First-principles data

r²SCAN ΔSCF on HSE06 geometries gives a Hf atom (bonded to 6 O at 2.01 to 2.21 Å; bonded to the added O; 1.4 Å into the amorphous HfO2 from the interface) at interstitial O (charge +2; 1.8 Å into the amorphous HfO2 from the interface) in a stack of amorphous HfO2 film on amorphous SiO2 (remark: atoms' shifts narrowly missed their lab check; one small model of the interface; includes a wider rearrangement of the stack; atoms move off their sites; the frozen core made Hf's shifts 21% too large in test molecules) a Hf 4f core-level shift with respect to the mean binding energy in the interior of a-HfO2 without the defect of 0.59 eV.
PBEsol ΔSCF on HSE06 geometries predicts that a Hf atom (bonded to 6 O at 1.96 to 2.16 Å; 5.5 Å from the defect's centre; 1.4 Å into the amorphous HfO2 from the SiO2/HfO2 interface nearest the channel's lower face) at interstitial H (charge +1; 1.5 Å into the amorphous SiO2 from the Si/SiO2 interface at the channel's lower face) in a stack of HfO2/SiO2/(110) Si heterostructure (remark: atoms' shifts narrowly missed their lab check; one small model of the interface; a final state kept from drawing electrons into an empty level; the frozen core made Hf's shifts 21% too large in test molecules) has a Hf 4f core-level shift with respect to the mean binding energy in the interior of a-HfO2 without the defect of 0.16 eV, an initial-state term of the Hf 4f XPS chemical shift, measured from the mean peak position within the amorphous HfO2 layer of the model without the defect of 0.05 eV and a Hf 4f CLS, screening part (ref. mean line inside defect-free a-HfO2) of 0.11 eV.
PBEsol ΔSCF on HSE06 geometries gives a Hf atom (bonded to 6 O at 1.95 to 2.29 Å; 2.4 Å from the defect's centre; 3.5 Å into the amorphous HfO2 from the interface) at an O vacancy (charge +2; 5.1 Å into the amorphous HfO2 from the interface) in a stack of amorphous HfO2 film on amorphous Al2O3 (remark: atoms' shifts narrowly missed their lab check; one small model of the interface; includes a wider rearrangement of the stack; the frozen core made Hf's shifts 21% too large in test molecules) a Hf 4f core-level shift with respect to the mean binding energy in the interior of a-HfO2 without the defect of 0.44 eV, an initial-state term of the Hf 4f XPS chemical shift, measured from the mean peak position within the amorphous HfO2 layer of the model without the defect of 0.43 eV and a Hf 4f CLS, screening part (ref. mean line inside defect-free a-HfO2) of 0.01 eV.
PBEsol ΔSCF on HSE06 geometries predicts that a Hf atom (bonded to 6 O at 1.92 to 2.71 Å and 1 Si at 2.60 Å; 2.2 Å from the defect's centre; 1.2 Å into the orthorhombic Hf0.5Zr0.5O2 from the interface) at an O vacancy (charge -2; 0.4 Å into the orthorhombic Hf0.5Zr0.5O2 from the interface) in a stack of layer of (100)-oriented o-Hf0.5Zr0.5O2 with an amorphous SiO2 underlayer (remark: atoms' shifts narrowly missed their lab check; one small model of the interface; the alloy is an ordered stand-in; the frozen core made Hf's shifts 21% too large in test molecules) has a Hf 4f core-level shift vs. the average line in pristine orthorhombic Hf0.5Zr0.5O2 of -1.57 eV, an initial-state part of the Hf 4f CLS referenced to the defect-free o-Hf0.5Zr0.5O2 mean line of -1.31 eV and a final-state relaxation contribution to the Hf 4f binding energy shift relative to the average for atoms inside pristine orthorhombic Hf0.5Zr0.5O2 of -0.26 eV.
r²SCAN ΔSCF on HSE06 geometries predicts that a Hf atom (bonded to 5 O at 1.99 to 2.29 Å and 1 Si at 3.15 Å; 3.2 Å from the defect's centre; 2.3 Å into the amorphous HfO2 from the interface) at a Si dangling bond (backed by three Si) (charge -1; 0.3 Å into the Si from the interface) in a stack of HfO2 on (001) silicon (remark: atoms' shifts narrowly missed their lab check; one small model of the interface; without the defect, a final state kept from drawing electrons into an empty level; the frozen core made Hf's shifts 21% too large in test molecules) has a defect-induced shift in the Hf 4f binding energy of the same atom of -0.28 eV.
LAK ΔSCF on r²SCAN geometries gives a Hf atom (bonded to 6 O at 1.99 to 2.17 Å; 2.0 Å from the defect's centre; 3.1 Å into the monoclinic HfO2(010) from the electrode's outer plane) at an O vacancy (4.1 Å into the monoclinic HfO2(010) from the electrode's outer plane) in a stack of m-phase HfO2(010) film between TiN(001) contacts with 7.5 added oxygen atoms per square nanometer (remark: atoms' shifts narrowly missed their lab check; one small model of the interface; includes a wider rearrangement of the stack; atoms move off their sites; the defect has rebonded away from its first site; a lower structure may be missing; the shift's zero is unsure by a few tenths of an eV; the frozen core made Hf's shifts 21% too large in test molecules) a Hf 4f core-level shift relative to the mean binding energy 3 to 5.5 Å from the metal in defect-free monoclinic HfO2(010) of 0.10 eV.
r²SCAN ΔSCF predicts that a pair made of Sr incorporated on the La sublattice and Hf incorporated on the La sublattice in hexagonal lanthanum oxide (P-3m1) (charge -2, on the O site with 4 La at 2.37 to 2.45 Å, atom: Hf with 6 O at 2.08 to 2.18 Å, part of the defect) (remark: such values missed their lab check, which had only other elements; the frozen core may make Hf's shifts 10 to 20% too large) has a Hf 4f core-level binding energy shift relative to substitutional Hf on the La site in charge state +1 of -0.69 eV, an initial-state Hf 4f binding-energy shift with respect to the Hf_La defect with charge +1 of -0.40 eV and a Hf 4f XPS shift due to final-state effects (referenced to hafnium substituting for lanthanum in the +1 charge state) of -0.29 eV.
r²SCAN ΔSCF predicts that a pair made of La incorporated on the Hf sublattice and F incorporated on the O sublattice in monoclinic hafnium oxide (P2_1/c) (charge 0, on the O site with 3 Hf at 2.04 to 2.14 Å, atom: Hf with 6 O at 2.05 to 2.16 Å and 1 F at 2.17 Å, 2.2 Å from the defect) (remark: such values missed their lab check, which had only other elements; the frozen core may make Hf's shifts 10 to 20% too large) has a ΔBE(Hf 4f) vs. defect-free bulk of 0.33 eV, an initial-state component of the hafnium 4f XPS chemical shift, referenced to the defect-free host of 0.31 eV and a final-state contribution to the Hf 4f core-level shift relative to the perfect crystal of 0.02 eV.
r²SCAN ΔSCF on HSE06 geometries predicts that a Hf atom (bonded to 5 O at 1.93 to 2.13 Å; 2.1 Å from the defect's centre; 1.5 Å into the amorphous HfO2 from the interface) at an O vacancy (charge 0; 0.5 Å into the amorphous In3GaZn2O8 from the interface) in a stack of amorphous HfO2 film on amorphous In3GaZn2O8 (remark: atoms' shifts narrowly missed their lab check; one small model of the interface; the frozen core made Hf's shifts 21% too large in test molecules) has a defect-induced shift in the Hf 4f binding energy of the same atom of 0.07 eV.
HSE06 ΔSCF on r²SCAN geometries predicts that a pair made of Hf incorporated on the Al sublattice and C incorporated on the O sublattice in alpha-alumina (R-3c) (charge +1, atom: Hf with 5 O at 1.97 to 2.20 Å and 1 C at 2.17 Å, part of the defect) (remark: such values missed their lab check, which had only other elements; the frozen core may make Hf's shifts 10 to 20% too large) has a Hf 4f core-level binding energy shift relative to substitutional Hf on the Al site in charge state +1 of -0.86 eV.